Calculated properties

We ran r²SCAN on the (001) surface plane of La3Ni4Al2 in C2/m (top layer La, then Ni) and found that its specific surface energy is 0.89 J m-2.
We ran r2SCAN with HSE06 band edges on S on O's site in CaP2O6 in Cc (site 4a at 0.32 0.4 0.37) (remark: further charges may be stable) and found that its ZPL of the conduction-band-to-defect transition (initial charge state +1) is 6.21 eV, its Franck–Condon relaxation energy on electron trapping by the +1 charge state is 1.19 eV, its mean phonon energy ħω for electron capture at q = +1 is 82 meV, its classical activation energy for non-radiative electron capture by a centre of charge +1 is 5.30 eV, its peak photon energy emitted if electron capture by the +1 charge state is radiative is 5.02 eV and its FWHM at 300 K of the luminescence from electron capture by a centre of charge +1 is 0.77 eV.
We ran r²SCAN on the (110) surface plane of epsilon-dititanium nitride (top layer Ti, then Ti2N2) and found that its E_vac − E_F is 3.60 eV.
When Ag_{i} in CaAg2O4 in I4_1/a is calculated with r2SCAN with HSE06 band edges (remark: further charges may be stable), the unpaired electron count at charge +3 is 0.00, the unpaired electron count at charge +2 is 1 and the unpaired electron count at charge +1 is 0.00.